Calculated properties

1. bare W(110), ordered monolayer of the thiol C12H26S (R-SH → RS* + ½ H2, R = dodecyl): rev-vdW-DF2 (remark: not checked against measurements; a small difference, which magnifies errors) ΔE_rxn per additional molecule for a coverage change from 3.54 to 4.04 nm⁻² (exothermic if negative) -3.2 eV, ΔE_rxn per additional molecule for a coverage change from 4.04 to 4.72 nm⁻² (exothermic if negative) -3.4 eV
2. amorphous InGaZnO4 (a-InGaZnO4), Zn atom (bonded to 4 O; 3.23 Å from the defect) at interstitial H (charge -1; as H on metal; nearest metals In at 1.9 Å, In at 1.9 Å, Ga at 2.8 Å, Ga at 2.8 Å and Zn at 3.2 Å): LAK on r2SCAN geometries (remark: such values missed their lab check; a learned potential made the glass; usually not the lowest form at this charge; includes a lasting rearrangement of the glass) nuclear quadrupole coupling constant C_Q of ⁶⁷Zn 33.7 MHz
3. monoclinic (P21/c) ZrO2 with Al on 12.5% of the cation sites and compensating vacancies on 3.12% of the O sites, with the dopants filling adjacent cation planes in turn, normal to the polar phase's a axis, stress-free, Zr28Al4O62 cell: HSE06 (remark: not checked against measurements) mean high-frequency relative permittivity 4.30
4. H_Si in NiSi(111) (Ni/Si-terminated, site depth 2.5 Å), axes b < a < c, H sits at the side of the vacancy, whose formation is included: BEEF-vdW on rescaled rev-vdW-DF2 geometries (remark: the same calculation in rev-vdW-DF2 missed its lab check on pure metals) substitution energy (H taken from gaseous ½ H2, Si returned to solid Si) 1.85 eV, segregation energy relative to the equivalent site 4.9 Å below the surface (negative if this site is favored) 0.18 eV
5. fluorinated α-Al2O3 (0001) surface with an F coverage of 10.2 nm⁻², reaction Al* + 3 F* + 3 Ga(NMe2)3(g) → Al vacancy + Al(NMe2)3(g) + 3 GaF(NMe2)2(g) at a top Al atom (originally bonded to 3 F and 3 O), on a reconstructed surface, cell area 1.37 nm²: rev-vdW-DF2//r2SCAN+rVV10 (remark: r2SCAN+rVV10 missed its lab check on which materials etch; the starting site has a lower form; the surface has many rebuilt forms, and lower ones may exist) overall reaction energy, normalized per atom removed 4.97 eV
6. Cd_W in free-standing monolayer 2H-WSe2: HSE06 (remark: not checked against measurements) zero-charge defect formation energy, elemental metal reservoirs hcp Cd and bcc W 4.99 eV
7. Al0.75Sc0.25N (wurtzite), Y content 16.7% of cation sites, (0001) growth plane, -2% biaxial strain, one quasi-random Al28Sc12Y8N48 simulation cell, free of domain walls: PBEsol (remark: the same calculation in r2SCAN+rVV10 missed its lab check) effective piezoelectric coefficient d33,f of a clamped film along the film normal 10.29 pm/V
8. Al8Mo3 (No. 12), 0.2 at.% excess Mo, monoclinic angle β = 101°: RPBE + transition-state theory with r2SCAN vibrations (remark: the same calculation in r2SCAN missed its lab check on diffusion in compounds; a lower path may exist) Ea of the net-transport (non-tracer) diffusivity of Mo along b at 300 °C 2.05 eV, log10 D_Mo (cm²/s) at 100 °C, ∥ b, net transport, not tracer -33.2, log10 D_Mo (cm²/s) at 300 °C, ∥ b, net transport, not tracer -23.5, log10 D_Mo (cm²/s) at 400 °C, ∥ b, net transport, not tracer -20.8